crystal & space group & theory & result \\
\hline
monoclinic strontium lanthanum tin oxide (SrLa$_2$SnO$_6$) & P2$_1$/c, monoclinic & N12-SX & computed band gap 3.51 eV \\
Ga12Sn3Sb6Te2S & Fmm2 & PBEsol & ρ 5.407 g/cm^3; average nearest-neighbour interatomic distance 2.598 Å; lattice parameter a 8.619 Å; lattice parameter b 25.78 Å; unit-cell edge length c 12.22 Å; average distance between Te and its 4 nearest neighbours 2.751 Å \\